First-principles data

Formula; Symmetry; Case; Functional; Remark; A_iso(⁶⁹Ga) [MHz]; Axial hyperfine coupling constant b of ⁶⁹Ga (with A∥ = a + 2b) [MHz]
beta-Ga2O3; C2/m; Zn on Ga's site next to interstitial Li, charge +1, spin 1/2, on the Ga site with 4 O at a mean 1.84 Å, about C1 symmetry, nucleus: Ga with 4 O at 1.81 to 1.90 Å, 1.9 Å from the atom with the most spin; HSE06; the isotropic part lacks core polarization; -58.9; -0.90
3C-GaP; -; vacancy-Si pair (v_P–Si_Ga), charge -1, spin 1/2, about C1 symmetry, nucleus: Ga with 4 P at 2.36 to 2.37 Å, 3.99 Å from the atom with the most spin; HSE06; "a lower, rearranged state exists; the isotropic part lacks core polarization"; 121; 6.17
wurtzite GaN; -; H-Sn pair (H_i–Sn_Ga), charge +1, spin 1/2, about Cs symmetry, nucleus: Ga with 4 N at 1.93 to 1.96 Å, 3.23 Å from the atom with the most spin, mean of 2 alike; DD-PBE0 on HSE06 geometries; "this charge is never the stable one; the isotropic part lacks core polarization"; -11.8; -0.42
4H-SiC; P63mc; Ga on Si's site next to interstitial F, 4H polytype, charge -1, spin 1/2, on the hexagonal site of Si, about C1 symmetry, nucleus: Ga with 3 C at 1.93 to 2.00 Å and 1 F at 1.95 Å, part of the defect, 2.51 Å from the atom with the most spin; HSE06; "this charge is never the stable one; the isotropic part lacks core polarization"; -72.5; 16.7
zinc-blende GaAs; F-43m; Te on As's site next to a vacancy of Ga, charge -1, spin 1/2, about Cs symmetry, nucleus: Ga with 4 As at 2.45 to 2.48 Å, 2.45 Å from the atom with the most spin, mean of 2 alike; PBEsol on HSE06 geometries; "sensitive to the k-mesh; the isotropic part lacks core polarization"; -7.04; 4.64
InGaZnO4; P2/m; W atom occupying a Ga lattice site (W_Ga), Ga and Zn ordered in rows, charge +2, spin 1/2, about Cs symmetry, nucleus: Ga with 4 O at 1.87 to 1.92 Å, 3.26 Å from the atom with the most spin; r2SCAN on HSE06 geometries; "sensitive to the k-mesh; the isotropic part lacks core polarization; in a test radical the isotropic part was over 25% off the all-electron value"; 258; 4.57
wurtzite AlN; P63mc; C on N's site next to Ga on Al's site, charge 0, spin 1/2, about C1 symmetry, nucleus: Ga with 1 C at 1.93 Å and 3 N at 1.95 to 1.96 Å, part of the defect, 1.93 Å from the atom with the most spin; DD-PBE0 on HSE06 geometries; the isotropic part lacks core polarization; -100; 2.07